Calculated properties

Formula & Space group & Method & Remark & ΔH_f [eV atom⁻¹] \\
\hline
ordered SnSSe0.75Te0.25 & P3m1 & rev-vdW-DF2 & - & -0.37 \\
Ag4Pt3Sr2 & Fmmm & r2SCAN & doubtful: it includes the strain energy of another functional's geometry & -0.46 \\
Ag3Cl5 & C2/m & r2SCAN & - & -0.57 \\
NiCo3Zr2 & R-3m & SevenNet-l3i5 (machine-learned potential) & - & -0.36 \\